DFT results

1. Al<sub>3</sub>Ga<sub>3</sub>P<sub>2</sub>As<sub>3</sub>Sb [Cm]: r2SCAN meta-GGA ΔH<sub>f</sub> -0.48 eV per atom